{"formula": "HfZr5N5", "sg": "C2/m", "case": "interstitial S", "xc": "r2SCAN", "remark": "with one N atom pushed out of its site", "change in cell volume induced by one extra sulfur atom [Å^3]": 11.9}